Simulation summary

Nb₃MoW (Cmcm) was studied in r2SCAN meta-GGA, where its average bond length from W to its 8 closest atoms equals 2.788 angstrom.
Ti3V2WRh3Ga3 (Imm2) was studied in r2SCAN meta-GGA, where its average bond length from W to its 8 closest atoms equals 2.660 angstrom.
Within DFT (PBEsol), Nb₈MoW (P-1) is found to have an average bond length from W to its 8 closest atoms of 2.778 angstrom.